First-principles data

Calculations on potassium hopping between interstitial positions in rutile TiO2 (q=+1) with r2SCAN meta-GGA yield a migration barrier (along [0 0 1]) of 1.56 eV and a upper bound on the migration barrier (in all three dimensions) of 1.67 eV.
With CCSD(T) embedded in RPA+, we obtain for silver hopping between interstitial positions in α-quartz SiO2 (q=+1) (remark: this method missed its lab check) a migration barrier (along [0 0 1]) of 0.07 eV.
With HSE06 hybrid DFT, we obtain for nickel hopping between interstitial positions in rhombohedral LaAlO3 (q=+1, unpaired electrons: 1) (remark: this method missed its lab check) a migration barrier (in all three dimensions) of 1.99 eV.
Calculations on As migration by the interstitial mechanism in In2O3 in Ia-3 (bixbyite, charge +3) with HSE06 hybrid DFT yield a migration barrier (in all three dimensions) of 1.62 eV.
With r2SCAN meta-GGA, we obtain for phosphorus hopping between interstitial positions in zinc-blende AlAs (q=-1) a migration barrier (in all three dimensions) of 1.02 eV.
With r2SCAN meta-GGA, we obtain for F migration by the vacancy mechanism in TaN in P-6m2 (WC-type, on N's site, paired with a vacancy of N) a migration barrier (within the (0 0 1) plane) of 3.60 eV, a top of the highest hop in which the guest moves of 1.43 eV and a upper bound on the migration barrier (in all three dimensions) of 5.92 eV.
Calculations on antimony hopping between interstitial positions in zinc-blende ZnS (q=+1) with r2SCAN meta-GGA yield a migration barrier (in all three dimensions) of 0.83 eV.
Calculations on H migration by the interstitial mechanism in La2O3 (hexagonal, charge +1) with CCSD(T) embedded in RPA+ (remark: this method missed its lab check) yield a migration barrier (within the (0 0 1) plane) of 0.47 eV.
With r2SCAN on a learned potential's paths, we obtain for O migration by the vacancy mechanism in Sr2Zr7O16 in R-3 (charge: -2, path: the easiest) a migration barrier of 1.37 eV.
With RPA+ on HSE06's orbitals, we obtain for Ti migration by the interstitial mechanism in Ga2O3 (β-phase, charge +4) (remark: this method missed its lab check) a migration barrier (along [0 0 1]) of 0.89 eV.
With r2SCAN meta-GGA, we obtain for aluminum hopping between interstitial positions in β-Si3N4 (q=+3) a migration barrier (along [0 0 1]) of 0.24 eV.
Calculations on Br migration by the interstitial mechanism in ZnTe (zinc-blende, charge +1) with r2SCAN meta-GGA (remark: The final single points moved r2SCAN's barrier by -0.15 eV, so it depends on the k-points, or on which electronic state a run finds; this method missed its lab check) yield a migration barrier (in all three dimensions) of 0.55 eV.